Simulation summary

Pd₃NiCu₂(110) surface [P4/mmm], 4.1 Å film | HISS | mean density of states in a window of roughly ±0.2 eV centred on EF 0.254 states/eV per atom | spin polarisation of the electronic states near the Fermi level -34.53 % | largest atomic spin magnetic moment 1.692 μ_B
Hf2NiSi2 [P4/mbm], (100) surface, 9.2 Å film | HISS | mean density of states in a window of roughly ±0.2 eV centred on EF 0.335 states/eV per atom
V₆Mo₂Mn(010) surface [C2/m], 8.5 Å film | DFT-PBEsol | mean density of states in a window of roughly ±0.2 eV centred on EF 1.083 states/eV per atom
Co2Ni8Zn [C2/m], (100) surface, 6.1 Å film | DFT-PBEsol | mean density of states in a window of roughly ±0.2 eV centred on EF 1.395 states/eV per atom | spin polarisation of the electronic states near the Fermi level -73.81 % | largest atomic spin magnetic moment 2.003 μ_B
Cr4Ga [I4/m] | DFT-r2SCAN | mean density of states in a window of roughly ±0.2 eV centred on EF 0.667 states/eV per atom
HfNbIn [I4mm], (110) surface, 7.5 Å film | DFT-HSE06 | mean density of states in a window of roughly ±0.2 eV centred on EF 1.008 states/eV per atom
SrCu₂In₅(010) surface [C2/m], 7.8 Å film | DFT-r2SCAN | mean density of states in a window of roughly ±0.2 eV centred on EF 0.466 states/eV per atom
AgIn, (100)-cut slab, about 13 Å thick (on the ordered crystal's own axes), with Bi for the outermost In | DFT-HSE06 | mean density of states in a window of roughly ±0.2 eV centred on EF 0.276 states/eV per atom